Calculated properties

amorphous InGaZnO4 (cooled at 270 K/ps), Zn atom (neighbours O at 1.90, 2.01 and 2.06 Å; nearest metal Ga at 2.78 Å; 1.9 Å from the defect) at an O vacancy (charge +1; the missing O was bonded to 1 In and 3 Zn; nearest metals In at 1.6 Å, Zn at 1.9 Å, Zn at 2.3 Å, Zn at 2.4 Å and Ga at 3.6 Å)
functional: LAK on r2SCAN geometries
remark: not checked against measurements; a learned potential made the glass; the isotropic part lacks core polarization; this form is never the stable one in HSE06
zinc-67 isotropic hyperfine constant: 132 MHz
principal ⁶⁷Zn hyperfine coupling constant of smallest magnitude: 123 MHz
⁶⁷Zn hyperfine principal value (intermediate in magnitude): 126 MHz
principal ⁶⁷Zn hyperfine coupling constant of largest magnitude: 146 MHz

gallium zinc oxide (amorphous, 1 Ga per 5 Zn), Zn atom (neighbours O at 1.98, 2.00, 2.01 and 2.18 Å; nearest metal Zn at 2.71 Å; 3.96 Å from the defect) at interstitial H (charge 0; as H on metal; nearest metals Zn at 1.7 Å, Zn at 1.7 Å, Ga at 2.9 Å, Zn at 3.0 Å and Zn at 3.1 Å)
functional: HSE06 on r2SCAN geometries
remark: a learned potential made the glass; the structure isn't a minimum in HSE06; the isotropic part lacks core polarization; this form is never the stable one in HSE06
zinc-67 isotropic hyperfine constant: -7.9 MHz
principal ⁶⁷Zn hyperfine coupling constant of smallest magnitude: -6.7 MHz
⁶⁷Zn hyperfine principal value (intermediate in magnitude): -8.3 MHz
principal ⁶⁷Zn hyperfine coupling constant of largest magnitude: -8.8 MHz

gallium zinc oxide (amorphous, 1 Ga per 2 Zn), Zn atom (neighbours O at 1.92, 2.01 and 2.03 Å; H at 1.61 Å; nearest metal Zn at 2.78 Å; 1.61 Å from the defect) at an O vacancy holding one H (charge 0; as H on metal; the missing O was bonded to 1 Ga and 3 Zn; nearest metals Ga at 2.0 Å, Zn at 2.0 Å, Zn at 2.3 Å, Zn at 2.6 Å and Ga at 3.5 Å)
functional: LAK on r2SCAN geometries
remark: not checked against measurements; a learned potential made the glass; the isotropic part lacks core polarization; this form is never the stable one in HSE06
zinc-67 isotropic hyperfine constant: 28.4 MHz
principal ⁶⁷Zn hyperfine coupling constant of smallest magnitude: 26.5 MHz
⁶⁷Zn hyperfine principal value (intermediate in magnitude): 27.0 MHz
principal ⁶⁷Zn hyperfine coupling constant of largest magnitude: 31.6 MHz

amorphous In-Ga-Zn-O (In:Ga:Zn = 1:3:6), Zn atom (neighbours O at 1.95, 2.04, 2.10 and 2.28 Å; nearest metal Zn at 2.78 Å; 1.68 Å from the defect) at an O vacancy (charge +1; the missing O was bonded to 1 Ga and 3 Zn; nearest metals Zn at 1.7 Å, Zn at 1.7 Å, Zn at 2.5 Å, Ga at 2.8 Å and Zn at 3.1 Å)
functional: LAK on r2SCAN geometries
remark: not checked against measurements; a learned potential made the glass; the isotropic part lacks core polarization; this form is never the stable one in HSE06
zinc-67 isotropic hyperfine constant: 199 MHz
principal ⁶⁷Zn hyperfine coupling constant of smallest magnitude: 189 MHz
⁶⁷Zn hyperfine principal value (intermediate in magnitude): 192 MHz
principal ⁶⁷Zn hyperfine coupling constant of largest magnitude: 216 MHz